{"formula": "Al4PAs2Sb", "sg": "Pmm2", "xc": "DFT-PBEsol", "a-axis lattice constant [Å]": 4.065, "lattice constant b [Å]": 8.149, "cell parameter along the c axis [Å]": 5.723, "D_calc [g/cm³]": 3.596, "mean nearest-neighbor separation [Å]": 2.444, "min. Sb–1NN distance [Å]": 2.610}
{"formula": "cubic SrSnO3", "sg": "Pm-3m", "xc": "DFT-PBE", "electron band mass [m_e]": 0.18}
{"formula": "Au3Sn", "sg": "Fm-3m, no. 225", "xc": "PET-OMat-S (machine-learned potential)", "remark": "without LO-TO splitting", "ω_max(Γ) [1/cm]": 96}
{"formula": "NbRuO4", "sg": "P2_1/c, no. 14", "case": "at a pressure of 4 GPa", "xc": "vdW-DF-cx", "maximum site-projected spin moment [μB]": 0.045}
{"formula": "Hf3InN4", "sg": "Pm-3m, no. 221", "xc": "DFT-PBEsol", "remark": "without LO-TO splitting", "ω_max(Γ) [1/cm]": 474}
{"formula": "InGa3Al2P6", "sg": "Cm", "xc": "DFT-PBEsol", "mean atomic volume [Å^3/atom]": 21.0}
{"formula": "FePtNi", "sg": "I4mm, no. 107", "xc": "DFT-r2SCAN", "remark": "doubtful: it includes the strain energy of another functional's geometry", "ΔE_f [eV atom⁻¹]": -0.18}
{"formula": "TiSi5C6", "sg": "P3m1, no. 156", "xc": "DFT-PBEsol", "ΔE_f [eV atom⁻¹]": -0.20}
{"formula": "Rb2PbGeO4", "sg": "C2, no. 5", "xc": "DFT (LDA)", "remark": "doubtful", "directional harmonic mean hole mass ⟨1/m_h*⟩⁻¹ [m_e]": 3.191}
{"formula": "niobium stannide (Nb3Sn)", "sg": "Pm-3m, no. 221", "xc": "DFT-r2SCAN", "remark": "doubtful", "mean Fermi velocity ⟨v_F⟩ [10⁵ m/s]": 3.043}
{"formula": "ordered AlSe0.5S0.5", "sg": "P-6m2, no. 187", "xc": "PBE+D3(BJ)", "ΔE_f [eV atom⁻¹]": -0.78}
{"formula": "MgRuSn4", "sg": "I4/mcm, no. 140", "xc": "DFT-r2SCAN", "ΔE_f [eV atom⁻¹]": -0.18}
{"formula": "Cd7SSe2Te4", "sg": "Cm, no. 8", "case": "(001) in-plane biaxial strain of +1.6%", "xc": "SevenNet-0 (machine-learned potential)", "mean atomic volume [Å^3/atom]": 33.2}
{"formula": "ordered Hf0.5Ti0.5Ge", "sg": "Amm2, no. 38", "case": "(001) in-plane biaxial strain of +3%", "xc": "DFT-PBEsol", "remark": "doubtful", "mean Fermi velocity ⟨v_F⟩ [10⁵ m/s]": 3.580}
{"formula": "ordered MoS0.5Se1.5", "sg": "P-3m1, no. 164", "xc": "DFT (LDA)", "electron band mass [m_e]": 0.63}
{"formula": "Hf2TiS3Se3", "sg": "P3m1, no. 156", "case": "(0001) in-plane biaxial strain of +2.4%", "xc": "PET-OMAD-S+D3(BJ) (machine-learned potential)", "strain energy [meV per atom]": 10.04, "average in-plane stress (tensile positive) [GPa]": 3.155}